Q: What does r2SCAN on HSE06 geometries give for Cu_Ge in α-Ge (at the measured lattice, charge 0, spin 1/2, about Cs symmetry, nucleus: Ge with 4 Ge at 2.45 to 2.47 Å, 6.12 Å from the atom with the most spin, mean of 4 alike) (remark: probably depends on the cell's size; sensitive to the k-mesh; the isotropic part lacks core polarization)?
A: The a_iso(⁷³Ge) is -2.82 MHz and the ⁷³Ge axial hyperfine parameter b (defined by A∥ = a + 2b) is -1.07 MHz.

Task: estimate the r2SCAN on HSE06 geometries result for As_Ge in argutite (GeO2) (charge 0, spin 1/2, about D2h symmetry, nucleus: Ge with 6 O at 1.88 to 1.91 Å, 3.45 Å from the atom with the most spin, mean of 4 alike) (remark: this charge is never the stable one; the isotropic part lacks core polarization).
Answer: a_iso(⁷³Ge) -20.6 MHz and ⁷³Ge axial hyperfine parameter b (defined by A∥ = a + 2b) -0.23 MHz